Calculated properties

1. model 3 of an O vacancy near the interface of SiO2 on polar 4H-SiC faces, d = 0.8 Å into a-SiO2 from interface 1, 4H-SiC(0001) Si face / a-SiO2, 2 Si nearest neighbors: HSE06 hybrid DFT (remark: one site in one model) total spin moment in charge state +2 0.00 Bohr magnetons, shortest distance between Si atoms on opposite sides of the vacancy, charge state +2 3.59 Å
2. an adatom of Ni on free-standing monolayer SnS (puckered): HSE06 hybrid DFT (remark: the same atoms are lower as another defect; such sites, shapes and spins missed their lab check) net spin polarization N_↑ − N_↓ in the +2 charge state 0.0 Bohr magnetons, shortest Ni–S bond length, charge state +2 2.18 Å, vertical height of Ni above the outermost atomic layer of the monolayer, charge state +2 0.08 Å, Bader charge of the Ni atom in charge state +2 0.28 e, net spin polarization N_↑ − N_↓ in the +1 charge state 1 Bohr magnetons, shortest Ni–S bond length, charge state +1 2.23 Å
3. one C atom on free-standing graphene with a V6 pore formed by removing one hexagonal ring, where the atom lands: HSE06-D3(BJ) on r²SCAN+rVV10 geometries total magnetic moment 2 Bohr magnetons, largest absolute site moment pointing against the main moment, in its PAW sphere 0.57 Bohr magnetons, largest per-atom magnetic moment, absolute size within its PAW sphere 0.80 Bohr magnetons
4. vacant O site with nitrogen introduced, located close to where amorphous Al2O3 meets the (001) face of bixbyite In2O3, at a depth of 2.4 Å from interface 1 in bixbyite In2O3: HSE06 hybrid DFT (remark: one site in one model; the defect moves or rebonds away from this site) total spin moment in charge state +4 1 Bohr magnetons, distance from the N atom to its nearest bonded neighbor, O, in the +4 charge state 1.322 Å, Q(N) from IAO analysis, charge state +4 0.11 e, maximum Hirshfeld spin moment on a single atom (N), charge state +4 0.51 Bohr magnetons
5. O_i in the interfacial region of HfO2 on Si(001), 0.6 Å into the Si from interface 2, the lower (001) face of Si against HfO2, bonded to 2 Si at charge 0, bonded to 1 Hf + 1 Si at charge -2: HSE06 hybrid DFT (remark: one site in one model; its rebonding leaves an atom further out short of a bond; the defect moves or rebonds away from this site; its depth differs with its charge) total spin moment in charge state -1 1 Bohr magnetons, distance from the O atom to its nearest bonded neighbor, Si, in the -1 charge state 1.620 Å, Q(O) from IAO analysis, charge state -1 -0.87 e, maximum Hirshfeld spin moment on a single atom (Si), charge state -1 0.52 Bohr magnetons
6. Ge dangling bond (backed by three O) with P in place of the Ge near the interface of GeO2 on Ge(001), at a depth of 3.6 Å in amorphous GeO2 from interface 2: HSE06 hybrid DFT (remark: one site in one model) total spin moment in charge state 0 0.00 Bohr magnetons, distance from the P atom to its nearest bonded neighbor, O, in the 0 charge state 1.610 Å, Q(P) from IAO analysis, charge state 0 1.27 e
7. complex of one oxygen vacancy and 2 fluorine atoms near the interface of SiO2 on GaN(1-100), at a depth of 0.7 Å in amorphous SiO2 from interface 1: HSE06 hybrid DFT (remark: one site in one model) total spin moment in charge state 0 0.00 Bohr magnetons
8. a C dangling bond (backed by three Si) with added OH near the interface of Al2O3 on 4H-SiC(0001), 1.0 Å into the 4H-SiC from interface 2, the C face, (000-1), of 4H-SiC against Al2O3: HSE06 hybrid DFT (remark: one site in one model; involves a charge that breaks a bond of the interface's own; its depth differs with its charge) total spin moment in charge state -1 1 Bohr magnetons, maximum Hirshfeld spin moment on a single atom (C), charge state -1 0.10 Bohr magnetons
9. O vacancy near the SiO2/polar-Al0.25Ga0.75N interfaces, interface 2 between Al0.25Ga0.75N (N face, (000-1)) and amorphous SiO2, 2.7 Å into the SiO2, 2 Si nearest neighbours: HSE06 hybrid DFT (remark: one site in one model) total spin moment in charge state +2 0.00 Bohr magnetons, shortest distance between Si atoms on opposite sides of the vacancy, charge state +2 4.63 Å
10. N on O's site near the interface of amorphous SiO2 on amorphous InGaZnO4, 0.8 Å into the amorphous InGaZnO4 from interface 1, at a site bonded to 1 Ga + 1 In + 1 Si: HSE06 hybrid DFT (remark: one site in one model) total spin moment in charge state -1 0.00 Bohr magnetons, distance from the N atom to its nearest bonded neighbor, Si, in the -1 charge state 1.691 Å, Q(N) from IAO analysis, charge state -1 -1.08 e
11. As vacancy near the HfO2/Ga-terminated GaAs(001) interface, 1.8 Å into the GaAs from interface 1, the upper cation-terminated (001) face of GaAs against HfO2, site bonded to 4 Ga: HSE06 hybrid DFT (remark: one site in one model) total spin moment in charge state +3 0.00 Bohr magnetons, shortest distance between Ga atoms on opposite sides of the vacancy, charge state +3 4.72 Å
12. Si vacancy near the SiO2/Si(111) interface, Si side of interface 1, 4.0 Å in, site bound to 4 Si: HSE06 hybrid DFT (remark: one site in one model) total spin moment in charge state +2 0.00 Bohr magnetons, shortest distance between Si atoms on opposite sides of the vacancy, charge state +2 2.84 Å
13. oxygen interstitial near the interface between orthorhombic Hf0.5Zr0.5O2(100) and amorphous Al2O3, 0.6 Å into the orthorhombic Hf0.5Zr0.5O2 from interface 1, bonded to 1 Hf + 1 O + 1 Zr at charge 0, bonded to 2 Al + 1 Hf + 1 Zr at charge -2: HSE06 hybrid DFT (remark: one site in one model; the defect moves or rebonds away from this site) total spin moment in charge state -1 1 Bohr magnetons, distance from the O atom to its nearest bonded neighbor, Al, in the -1 charge state 2.011 Å, Q(O) from IAO analysis, charge state -1 -0.83 e, maximum Hirshfeld spin moment on a single atom (O), charge state -1 0.75 Bohr magnetons
14. Ga_Si close to the SiO2–Si3N4 interface, interface 2, depth 1.1 Å into a-SiO2, CN(N) = 1, CN(O) = 3: HSE06 hybrid DFT (remark: one site in one model) total spin moment in charge state 0 1 Bohr magnetons, distance from the Ga atom to its nearest bonded neighbor, O, in the 0 charge state 1.790 Å, Q(Ga) from IAO analysis, charge state 0 1.14 e, maximum Hirshfeld spin moment on a single atom (N), charge state 0 0.61 Bohr magnetons
15. O vacancy defect near the interface of an amorphous Al2O3 film with a β-Ga2O3(-201) substrate, 3.3 Å into β-Ga2O3 from interface 1, site bonded to 3 Ga: HSE06 hybrid DFT (remark: one site in one model) total spin moment in charge state +2 0.00 Bohr magnetons, shortest distance between Ga atoms on opposite sides of the vacancy, charge state +2 3.42 Å
16. Hf adatom on freestanding monolayer 1T-HfS2: HSE06 hybrid DFT (remark: such sites, shapes and spins missed their lab check) net spin polarization N_↑ − N_↓ in the 0 charge state 2 Bohr magnetons, net spin polarization N_↑ − N_↓ in the -1 charge state 1 Bohr magnetons, net spin polarization N_↑ − N_↓ in the -2 charge state 0.0 Bohr magnetons